Computed values

Compound & Symmetry & Case & Functional & Remark & Result & expt. \\
\hline
β-silicon nitride & - & (0001) surface, d_slab = 4.4 Å & r2SCAN & - & γ_surf 3.18 J/m² & Si3N4 (phase not stated): mean surface energy = 1.8 J/m² (clean powder) \\
Sc2TiSiO7 & Cm, #8 & (010) surface, d_slab = 12.9 Å & SevenNet-l3i5 (machine-learned potential) & - & γ_surf 1.19 J/m² & - \\
CdMnTe2 & P-3m1 & (11-20) surface, 6.4 Å film & PBE & - & mean NN distance 2.750 angstrom; extent of the slab's atomic coordinates along the surface normal 4.838 angstrom; shortest interatomic distance 2.717 angstrom & - \\
zinc-blende GaP & F-43m & - & PBEsol & - & vL (polycrystal) 6.127 km s⁻¹; transverse acoustic velocity vT in polycrystalline form 3.587 km s⁻¹; Debye temperature from elastic constants 435.6 K & longitudinal speed of sound = 6.32 km/s (298 K), transverse speed of sound = 3.75 km/s, Debye temperature = 446 K (300 K) \\
TaTi2Si3C6 & P3m1, #156 & - & r2SCAN & doubtful & density of states within about 0.4 eV of the Fermi energy 0.167 states/eV per atom & - \\
NbGe2 & I4/mmm & (001) surface, 4.2 Å film & r2SCAN & doubtful: it includes the strain energy of another functional's geometry & γ_surf 1.25 J/m² & - \\
ordered W0.5Mo0.5O3 & Pmn21, #31 & two-dimensional (2D) nanosheet, 1 ML & r²SCAN0 & - & computed band gap 3.32 eV & - \\
ordered AlSb0.25As0.75 & P-43m, #215 & Se_Sb center, on 1 of 4 sublattice sites & LDA & doubtful & M_tot per cell 0.000 μB; largest atomic spin magnetic moment 0.000 μB & - \\